O vacancy in the interfacial region of orthorhombic HfO₂(100) on amorphous SiO₂, 1.9 Å from interface 1 in a-SiO₂, coordinated by 2 Si by TASK (remark: one site in one model; shallow levels aren't counted; the defect moves or rebonds away from this site) → stable charge state (EF at VBM of orthorhombic HfO₂) 2 e, stable charge state with the Fermi level at the CBM of orthorhombic HfO₂ 0.00 e